DFT results

According to MACE-MPA-0 (machine-learned potential), a Pb-for-Al substitution (site 2 of 2) in intermetallic La5InAl4 (#123) (1-in-16 replacement) has a substitutional energy of -0.18 eV. At the DFT-LDA level, a Zr-for-Ti substitution in titanium nickel silicide Ti2Ni3Si4 (#14) (1-in-8 replacement) (remark: doubtful: it includes the strain energy of another functional's geometry) shows a substitutional energy of -0.35 eV. According to PET-MAD-S 1.6 (machine-learned potential), Re substituting for Mo in MoP (P3m1) (1 in 18) has a substitutional energy of 0.90 eV. According to WC, a Sb-for-Hf substitution in calcium lanthanum hafnium oxide CaLa2HfO6 (#146) (1-in-4 replacement) (remark: doubtful: it includes the strain energy of another functional's geometry) has a substitutional energy of 7.90 eV. According to vdW-DF3-opt2, an In-for-Nb substitution (6-fold site) in niobium boride Nb3B2 (#127) (1-in-18 replacement) has a substitutional energy of 4.07 eV. According to SevenNet-0 (machine-learned potential), a F-for-O substitution in silver copper oxide AgCu2O4 (#15) (1-in-16 replacement) has a substitutional energy of -1.51 eV. At the PET-OMat-S (machine-learned potential) level, Ni substituting for Al (next to 9 Al and 3 Mo) in MoAl5 (R-3c) (1 in 40) shows a substitutional energy of -0.02 eV. At the rev-vdW-DF2 level, Ta substituting for Nb in 1T-NbS2 (P-3m1) (1 in 9) (remark: doubtful: it includes the strain energy of another functional's geometry) shows a substitutional energy of -0.18 eV. At the AM05 level, a Sn-for-Al substitution in indium gallium aluminum nitride InGaAl2N4 (#121) (1-in-8 replacement) (remark: doubtful: it includes the strain energy of another functional's geometry) shows a substitutional energy of 4.06 eV. At the SevenNet-l3i5+D3(BJ) (machine-learned potential) level, an Al-for-Cd substitution in cadmium zinc telluride CdZn3Te4 (#160) (1-in-4 replacement) shows a substitutional energy of -0.35 eV. According to vdW-DF, a Br-for-Se substitution (site 4 of 4) in platinum palladium selenide Pt5PdSe12 (#12) (1-in-24 replacement) (remark: doubtful: it includes the strain energy of another functional's geometry) has a substitutional energy of -0.07 eV. At the PET-OMAD-S (machine-learned potential) level, Y substituting for La (9-fold site) in La2Pt2Ge3 (P21/m) (1 in 8) shows a substitutional energy of 0.38 eV. At the r²SCAN level, a Pb-for-In substitution in intermetallic Ca2Zn2In (#127) (1-in-6 replacement) shows a substitutional energy of -0.09 eV. According to GGA-PBEsol, Sb substituting for Se (site 2 of 10) in a sheet of Hf3ZrTiSe10 (1 in 20) (remark: doubtful: it relaxed to a cell whose proportions differ from the given one's by over 8%) has a substitutional energy of 2.24 eV. At the optB88-vdW level, a Ga-for-Si substitution (site 1 of 2) in calcium lanthanum silver silicide CaLaAgSi3 (#69) (1-in-12 replacement) (remark: doubtful: it includes the strain energy of another functional's geometry) shows a substitutional energy of -0.09 eV. According to GGA-PBEsol, a Cl-for-Te substitution in CuLaCaSe2Te (#63) (1-in-6 replacement) has a substitutional energy of -0.26 eV. According to r²SCAN, a Ge-for-P substitution (site 4 of 8) in gallium aluminum phosphide Ga5Al3P8 (#8) (1-in-16 replacement) has a substitutional energy of 2.01 eV. According to PET-OMat-S (machine-learned potential), a Pb-for-vanadium substitution in calcium vanadium nitride Ca3VN3 (#63) (1-in-4 replacement) has a substitutional energy of 4.22 eV. At the r²SCAN+rVV10 level, a Zn-for-Al substitution in AlInB4N6 (#156) (1-in-4 replacement) shows a substitutional energy of 3.28 eV. According to r²SCAN+D3(BJ)-ATM, an As-for-N substitution in Al2NP (#26) (1-in-16 replacement) has a substitutional energy of 2.39 eV. At the PET-OMAD-S (machine-learned potential) level, a Pb-for-Ga substitution in intermetallic CaZn3Ga (#107) (1-in-5 replacement) shows a substitutional energy of 0.53 eV. At the DFT-LDA level, an Au-for-Ni substitution (site 2 of 2) in intermetallic Ni6InSn (#187) (1-in-18 replacement) (remark: doubtful: it includes the strain energy of another functional's geometry) shows a substitutional energy of 0.40 eV. According to HSE, Ag substituting for Cd (site 1 of 3) in MgCd3Hg2Te6 (P3m1) (1 in 9) has a substitutional energy of 1.55 eV. At the r²SCAN level, a C-for-N substitution in Ga4NAs2Sb (#121) (1-in-4 replacement) shows a substitutional energy of 1.91 eV. At the PET-OMat-S (machine-learned potential) level, a Bi-for-Nd substitution in neodymium thallium sulfide NdTlS2 (#166) (1-in-7 replacement) shows a substitutional energy of 4.20 eV. At the MS1 level, a Te-for-Se substitution in TlYSSe (#186) (1-in-8 replacement) (remark: doubtful: it includes the strain energy of another functional's geometry) shows a substitutional energy of 0.80 eV. According to HSE06+D3(BJ), Cl substituting for Te (site 3 of 3) in monoclinic GaTe (C2/m) (1 in 18) (remark: doubtful: it includes the strain energy of another functional's geometry) has a substitutional energy of 0.85 eV. According to r²SCAN, a Sb-for-As substitution in rubidium strontium calcium arsenide Rb2SrCaAs2 (#115) (1-in-8 replacement) has a substitutional energy of 0.13 eV. According to HSE, a Pb-for-As substitution in Cu3AsTe4 (#31) (1-in-4 replacement) has a substitutional energy of -0.23 eV. According to GGA-PBEsol, a Cd-for-Ga substitution (site 1 of 3) in indium gallium antimonide In2Ga5Sb7 (#119) (1-in-10 replacement) has a substitutional energy of 0.55 eV. At the HSE level, a W-for-Mo substitution in scheelite-type MoBaO4 (1-in-4 replacement) (remark: doubtful) shows a substitutional energy of -0.66 eV. According to DFT-LDA, a C-for-N substitution (site 2 of 5) in zirconium titanium nitride Zr3Ti5N8 (#22) (1-in-16 replacement) (remark: doubtful: it includes the strain energy of another functional's geometry) has a substitutional energy of 2.45 eV.